## Ta₄CBr (P4mm)
PBE results
theoretical density: 13.04 g/cm³
⟨d_NN⟩: 2.511 Å
lattice parameter a: 3.208 Å
cell parameter along the c axis: 10.10 Å
avg. NN distance at the C site (5 neighbors): 2.264 Å

## rock-salt HgTe (Fm-3m)
PBEsol results
theoretical density: 10.07 g/cm³
⟨d_NN⟩: 3.003 Å
lattice parameter a: 6.005 Å
minimum nearest-neighbour distance for Hg: 3.003 Å
measured: HgTe (coloradoite, F-43m): density 8.07 g/cm³ (natural mineral)

## CuZn3O4 (P3m1)
PBE results
theoretical density: 5.481 g/cm³
⟨d_NN⟩: 1.987 Å
lattice parameter a: 3.269 Å
cell parameter along the c axis: 10.59 Å
avg. NN distance at the Cu site (4 neighbors): 1.992 Å

## HgS (P6₃mc)
PBE results
theoretical density: 7.181 g/cm³
⟨d_NN⟩: 2.595 Å
lattice parameter a: 4.237 Å
cell parameter along the c axis: 34.60 Å
avg. NN distance at the Hg site (4 neighbors): 2.595 Å
measured: HgS (phase not stated): density 8.1 g/cm³ (given as specific gravity)

## LiSr₂CBr (P4/mmm)
PBE results
theoretical density: 3.603 g/cm³
⟨d_NN⟩: 2.627 Å
lattice parameter a: 5.487 Å
cell parameter along the c axis: 4.197 Å
avg. NN distance at the Li site (2 neighbors): 2.098 Å

## Sr₃HfZr₂O₉ (P4/mmm)
PBE results
theoretical density: 5.891 g/cm³
⟨d_NN⟩: 2.249 Å
lattice parameter a: 4.162 Å
cell parameter along the c axis: 12.49 Å
avg. NN distance at the Zr site (6 neighbors): 2.084 Å

## Ag₂CoSn (Pm), spins alternating (010) planes
PBEsol results
theoretical density: 9.979 g/cm³
⟨d_NN⟩: 2.649 Å

## CdMnSe₂ (I-42d)
PBE results
theoretical density: 4.985 g/cm³
⟨d_NN⟩: 2.562 Å
lattice parameter a: 6.026 Å
cell parameter along the c axis: 11.94 Å
avg. NN distance at the Se site (4 neighbors): 2.604 Å